## SiF3I on Si-terminated Mo5Si3(110)
detailed balance with unit sticking on r2SCAN+rVV10//rev-vdW-DF2 results
remark: the same calculation in rev-vdW-DF2 missed its lab check on binding energies
log10 of the desorption rate constant in s⁻¹ (200 °C): 12.2
log10 of the desorption rate constant in s⁻¹ (300 °C): 12.8
log10 of the desorption rate constant in s⁻¹ (400 °C): 13.2

## Al(N(CH3)2)2Cp adsorbed on Al-terminated D023-ZrAl3(110)
detailed balance with unit sticking on RPBE//rev-vdW-DF2 results
remark: the same calculation in rev-vdW-DF2 missed its lab check on binding energies
log10 of the desorption rate constant in s⁻¹ (200 °C): 10.2
log10 of the desorption rate constant in s⁻¹ (300 °C): 12.0
log10 of the desorption rate constant in s⁻¹ (400 °C): 13.3

## Sc(MeCp)3 adsorbed on Sc/Si-terminated ScSi(010) (axes c < a < b)
detailed balance with unit sticking on optB88-vdW//rev-vdW-DF2 results
remark: the same calculation in rev-vdW-DF2 missed its lab check on binding energies; an adsorbed state has a lower form, perhaps behind a barrier
log10 of the desorption rate constant in s⁻¹ (200 °C): -2.0
log10 of the desorption rate constant in s⁻¹ (300 °C): 1.8
log10 of the desorption rate constant in s⁻¹ (400 °C): 4.5

## PH3 adsorbate on the Al/Ru-terminated RuAl(110) facet
detailed balance with unit sticking on r2SCAN+rVV10//rev-vdW-DF2 results
remark: the same calculation in rev-vdW-DF2 missed its lab check on binding energies; some starts fell apart, so it may be short-lived; the slab's lower magnetic state isn't used
log10 of the desorption rate constant in s⁻¹ (200 °C): -3.9
log10 of the desorption rate constant in s⁻¹ (300 °C): -0.6
log10 of the desorption rate constant in s⁻¹ (400 °C): 1.7

## CO/Rh(100)
detailed balance with unit sticking on optB88-vdW//rev-vdW-DF2 results
remark: the same calculation in rev-vdW-DF2 missed its lab check on binding energies
log10 of the desorption rate constant in s⁻¹ (200 °C): -5.5
log10 of the desorption rate constant in s⁻¹ (300 °C): -1.8
log10 of the desorption rate constant in s⁻¹ (400 °C): 0.7

## NiI2 adsorbed on Al-terminated Ni2Al3(10-11)
detailed balance with unit sticking on RPBE//rev-vdW-DF2 results
remark: the same calculation in rev-vdW-DF2 missed its lab check on binding energies
log10 of the desorption rate constant in s⁻¹ (200 °C): -30.0
log10 of the desorption rate constant in s⁻¹ (300 °C): -21.8
log10 of the desorption rate constant in s⁻¹ (400 °C): -16.0

## CO2 adsorbed on Al/Cu-terminated η2-CuAl (001) (b < c < a axis convention)
detailed balance with unit sticking on optB88-vdW//rev-vdW-DF2 results
remark: the same calculation in rev-vdW-DF2 missed its lab check on binding energies
log10 of the desorption rate constant in s⁻¹ (200 °C): -1.4
log10 of the desorption rate constant in s⁻¹ (300 °C): 1.7
log10 of the desorption rate constant in s⁻¹ (400 °C): 3.9

## Al(EtCp)(CH3)2 adsorbed on Al-terminated NiAl(100)
detailed balance with unit sticking on RPBE//rev-vdW-DF2 results
remark: the same calculation in rev-vdW-DF2 missed its lab check on binding energies; an adsorbate's ring lies on the surface, and has nearly left its metal
log10 of the desorption rate constant in s⁻¹ (200 °C): 9.5
log10 of the desorption rate constant in s⁻¹ (300 °C): 11.4
log10 of the desorption rate constant in s⁻¹ (400 °C): 12.8

## Al(CH3CH(CH2)CH3)2Cl adsorbed on Al/Cu-terminated θ-CuAl2(101)
detailed balance with unit sticking on optB88-vdW//rev-vdW-DF2 results
remark: the same calculation in rev-vdW-DF2 missed its lab check on binding energies
log10 of the desorption rate constant in s⁻¹ (200 °C): 1.1
log10 of the desorption rate constant in s⁻¹ (300 °C): 4.0
log10 of the desorption rate constant in s⁻¹ (400 °C): 6.1

## SiBr2I2 surface species on tetragonal MoSi2(110) with Mo and Si in the outermost layer
detailed balance with unit sticking on optB88-vdW//rev-vdW-DF2 results
remark: the same calculation in rev-vdW-DF2 missed its lab check on binding energies
log10 of the desorption rate constant in s⁻¹ (200 °C): -13.8
log10 of the desorption rate constant in s⁻¹ (300 °C): -8.4
log10 of the desorption rate constant in s⁻¹ (400 °C): -4.7